[PBE+D3(BJ)] VPtSSe3 in P3m1, -4.5% biaxial strain in the (0001) plane: spin polarisation near the Fermi level = 37.24 %, largest spin moment on one atom = 1.112 μB, energy relative to the unstrained cell = 34.07 meV/atom, mean in-plane stress, positive in tension = -5.399 GPa
[r2SCAN] Ba₂TiRuO₆ in P4/mmm (remark: doubtful): spin polarisation near the Fermi level = -88.73 %, largest spin moment on one atom = 1.124 μB
[PBE] Ce₂CoAgIn in Pmc2₁, (100) biaxial strain, ε∥ = +2%, ε⊥ = 0 (remark: doubtful): spin polarisation near the Fermi level = 31.77 %
[r²SCAN+rVV10] Ca2TiRuO6 in P4/mmm (remark: doubtful): spin polarisation near the Fermi level = -86.17 %, largest spin moment on one atom = 1.447 μB
[PBE+rVV10L] Pt2MgCoO4 in P2/m: spin polarisation near the Fermi level = -14.07 %, largest spin moment on one atom = 0.141 μB
[PBEsol] Co₄B₃ in C2/c, at p = 2.5 GPa: spin polarisation near the Fermi level = -18.16 %, largest spin moment on one atom = 0.231 μB
[PBEsol] Ba₂MnMoSe₆ in I4/m (remark: not the ground state; doubtful): spin polarisation near the Fermi level = -52.37 %
[r2SCAN] ZrVN₂ in P4/mmm (remark: doubtful): spin polarisation near the Fermi level = 52.03 %, largest spin moment on one atom = 1.743 μB
[RPBE] Mn₃Co₆Ga₂Sn in P3̄m1 (remark: doubtful: the average over energy may be far from the value at the Fermi level itself, and can even change the other way): spin polarisation near the Fermi level = 58.57 %
[PW91] Hf2Ru2VN5 in I4/mmm: spin polarisation near the Fermi level = 35.66 %, largest spin moment on one atom = 0.927 μB
[PBEsol] Ce₂BiAlO₆ in P4/mmm: spin polarisation near the Fermi level = 97.06 %, largest spin moment on one atom = 1.092 μB
[r²SCAN+rVV10] B2 TiCo in Pm3̄m (remark: doubtful): spin polarisation near the Fermi level = 66.74 %